First-principles data

Crystal & Case & Method & Remark & Result \\
\hline
CH₃OH* → CH₂OH* + H* on Ru(0001) precovered with 0.6 cymene nm⁻² & 1.59 nm² cell, cymene: p-cymene & harmonic transition-state theory on rev-vdW-DF2 & this method missed its lab check on clean surfaces' barriers & lg(k_fwd/s⁻¹) at 200 °C 6.5; lg(k_fwd/s⁻¹) at 300 °C 7.5; lg(k_fwd/s⁻¹) at 400 °C 8.2; lg(k_rev/s⁻¹) at 300 °C, site-normalised, unit coverages 5.1 \\
gaseous GeF3Br & name: bromotrifluorogermane & binary-encounter-Bethe (BEB) theory on G0W0 levels//ωB97X-D3(BJ) & not checked against measurements & electron-impact ionization rate constant (Maxwellian EEDF, Te = 2 eV) 7.1e-17 m³/s; electron-impact ionization rate constant (Maxwellian EEDF, Te = 3 eV) 8.7e-16 m³/s; electron-impact ionization rate constant (Maxwellian EEDF, Te = 5 eV) 7.7e-15 m³/s; electron-impact ionization rate constant (Maxwellian EEDF, Te = 10 eV) 5e-14 m³/s \\
amorphous SiO₂ surface model (OH coverage = 4.1 nm⁻²) & band of the Si-O stretch of OH bonded to Si (mixed with the motion of the slab's own bonds; the lower in wavenumber of 2 such; 4 modes per cell) at the reacting site before the step O-H* + Hf(NEtMe)4 → O-Hf(NEtMe)3* + HNEtMe, 1.5 nm² cell & rev-vdW-DF2 & such values missed their lab check in r2SCAN+rVV10; one small patch, and a learned potential made the glass & intensity-weighted average harmonic wavenumber 935 cm^-1 \\
the gas-phase ligand exchange RuH2(O)F2 + SiH4 → RuH3(O)F + SiH3F & - & transition-state theory with Eckart tunneling on ωB97M-V//ωB97X-D3(BJ) & not checked against measurements; a species has a lower, rearranged form & log10 of the per-collision reaction probability at 100 °C in the high-pressure limit -9.0; log10 of the per-collision reaction probability at 200 °C in the high-pressure limit -8.0; log10 of the per-collision reaction probability at 300 °C in the high-pressure limit -7.3; log10 of the per-collision reaction probability at 400 °C in the high-pressure limit -6.8 \\
Ge(111) with one H on each top Ge atom & etch step (*Ge)GeHCl2 + H(g) → *Ge• + GeH2Cl2(g) (H• breaking the last Ge-Ge back bond), 1.25 nm² cell & RPBE//r²SCAN+rVV10 & not checked against measurements; its electronic state is in doubt & ΔE_rxn (separated reactants → separated products) -1.71 eV \\
amorphous gallium zinc oxide with an atomic Ga:Zn ratio of 1:1 & Zn atom (bonded to 4 O at 1.90 to 2.10 Å), defect-free, quenched sample 8 & LAK on r²SCAN geometries & such values missed their lab check; a learned potential made the glass & electric quadrupole interaction constant C_Q(⁶⁷Zn) 23.3 MHz \\
bimolecular gas-phase exchange AlH(CH₃)Cl + AlH₃ → AlH₂Cl + AlH₂(CH₃) & - & r²SCAN-D4//ωB97X-D3(BJ) & not checked against measurements & reaction enthalpy ΔHr (298 K) 5.1 kJ mol⁻¹ \\
gaseous HfH(iPr)3 & name: hydridotriisopropylhafnium & G0W0@ωB97X-D3(BJ)//ωB97X-D3(BJ) & not checked against measurements & binding energy of occupied level 13, counted from the highest, with levels of like energy grouped 18.6 eV; binding energy of occupied level 14, counted from the highest, with levels of like energy grouped 18.9 eV; binding energy of occupied level 15, counted from the highest, with levels of like energy grouped 22.3 eV; binding energy of occupied level 16, counted from the highest, with levels of like energy grouped 24.4 eV \\
amorphous In-Zn oxide (In:Zn = 2:1) & Zn atom (bonded to 5 O; 3.81 Å from the defect) at an O vacancy (charge +2; the missing O was bonded to 4 In; nearest metals In at 2.1 Å, In at 2.3 Å, In at 2.5 Å, In at 2.6 Å and In at 3.3 Å) & LAK on r²SCAN geometries & such values missed their lab check; a learned potential made the glass; the sign means little, as η is near 1 & electric quadrupole interaction constant C_Q(⁶⁷Zn) -18.4 MHz \\
freestanding (011)-oriented ZrO₂ thin film 12 cation layers thick, cut from the ferroelectric orthorhombic Pca2_1 phase & polar axis c, with 3 H2O taken up on each face and 1 × (H⁺ taken off on the positive face and H⁺ added on the negative face) per 38 Å² cell & r²SCAN+rVV10 & not checked against measurements & relaxation of the metal-layer spacing d_7,8 compared with the bulk crystal (first layer on the positive side of the polarization) -0.2 %; relaxation of the metal-layer spacing d_8,9 compared with the bulk crystal (first layer on the positive side of the polarization) 0.2 %; relaxation of the metal-layer spacing d_9,10 compared with the bulk crystal (first layer on the positive side of the polarization) -0.3 %; relaxation of the metal-layer spacing d_10,11 compared with the bulk crystal (first layer on the positive side of the polarization) 1.4 % \\
interstitial hydrogen near the interface between amorphous Al₂O₃ and monolayer MoS₂ & 1.0 Å into the amorphous Al2O3 from interface 1, bonded to 1 O at charge +1, bonded to 1 S at charge -1 & HSE06+D3(BJ) & one site in one model; one charge is only metastable; not converged with the cell's size; its depth differs with its charge; this method missed its lab check & (+1/-1) charge transition level above the VBM of monolayer MoS₂ 2.77 eV; (+1/-1) charge transition level relative to the monolayer MoS₂ CBM, measured downward -0.65 eV; defect level (+1/-1) above EV of a-Al₂O₃ 3.35 eV; trap level (+1/-1) below EC of a-Al₂O₃ 2.09 eV \\
hydroxylated monoclinic HfO2(-111), with 2.3 terminal OH and 2.3 bridging OH per nm² & band of the O-H stretch of hydrogen-bonded OH bonded to two Hf (one mode per cell) at the reacting site after the step O-H* + HfCp2Cl2 → O-Hf(C5H5)2Cl* + HCl, 1.3 nm² cell & rev-vdW-DF2 & such values missed their lab check in r2SCAN+rVV10; the product may have lower forms & harmonic normal-mode frequency 3261 cm^-1 \\